Computed values

Compound  Space group  System  Method  Remark  Result
Al1 As1 Ga2 Se3  P1, #1  -  r2SCAN  -  ρ_calc 4.69 g cm⁻³; decomposition energy ΔE_d (compound minus competing phases) 50 meV/atom; atomisation energy per atom 3.51 eV per atom
Sc2Ni6C (scandium nickel carbide)  P4/mmm, #123  -  r2SCAN  -  E_form -0.32 eV per atom
Fe7Ir intermetallic  Im-3m, #229  -  r2SCAN  -  net spin moment 2.50 μ_B/atom
C2 Si1 Ta4  Cmcm, #63  -  linear response in r2SCAN  -  λ_ep (r2SCAN) 0.46
In2AlN3 (indium aluminum nitride)  Cm, #8  -  r2SCAN  -  net spin moment 0.00 μ_B/atom
Ir5In2Sn5 intermetallic  I4mm, #107  (1 1 2) facet  r2SCAN  -  surface formation energy 1.27 J m⁻²
Zn3BeTe4 (zinc beryllium telluride)  I-42m, #121  -  r2SCAN+rVV10  -  ρ_calc 5.57 g cm⁻³; decomposition energy ΔE_d (compound minus competing phases) 6 meV/atom; atomisation energy per atom 2.86 eV per atom
In2AlP3 (indium aluminum phosphide)  I-4m2, #119  -  PBEsol, with the gap widened to HSE06's  -  electronic dielectric constant with a scissor shift to the HSE06 band gap 8.8; static permittivity ε_s (HSE06-corrected band gap) 11.5
BaMg2F6 (barium magnesium fluoride)  Pnma, #62  -  r2SCAN  -  volume 13.7 Å3/atom
AgCuCdSnSe4  I-4  temperature: 300  HSE06  -  BTE-calculated κ_latt in the direction of easiest heat flow at 300 K (DFT-HSE06) 2.27 W/m·K; mean lattice contribution to the thermal conductivity at 300 K with all elements monoisotopic (Boltzmann equation, HSE06) 2.13 W/m·K; four-phonon scattering fraction for heat-carrying phonons at 300 K (BTE, HSE06) 28.0 %; mean free path above which phonons carry half of the heat at 300 K (Boltzmann transport, HSE06) 99.2 nm; lattice contribution to the a-axis thermal conductivity at 300 K (HSE06 + BTE) 2.27 W/m·K; phononic thermal conductivity κ_ph parallel to the crystallographic b axis at 300 K from the BTE at the HSE06 level 2.27 W/m·K
ZnSe (zinc selenide)  P6222, #180  -  HSE06+D3  with a line 69% as strong at 240 cm⁻¹  dominant Raman peak frequency from the HSE06 hybrid functional 176 cm⁻¹
TaMo2O6  P42/mnm  -  HSE06  -  net spin moment 0.00 μ_B/atom